First-principles data

- Mg4InGaNb2N8 (Pm): PBEsol aggregate shear-wave velocity VS 3.503 km/s, Debye temperature from elastic wave velocities 495.2 K
- ordered Cs0.5K0.5AgO2 (C2, no. 5): LDA (remark: doubtful: it relaxed to a cell whose proportions differ from the given one's by over 8%) aggregate shear-wave velocity VS 1.631 km/s, Debye temperature from elastic wave velocities 197.8 K
- Ca2WSeO8 (I-4, no. 82): PET-OMAD-S (machine-learned potential) aggregate shear-wave velocity VS 2.663 km/s, Debye temperature from elastic wave velocities 381.6 K
- Ba3SrAsSe2I (Pm, no. 6): PET-OMat-S+D3(BJ) (machine-learned potential) aggregate shear-wave velocity VS 2.008 km/s, Debye temperature from elastic wave velocities 200.0 K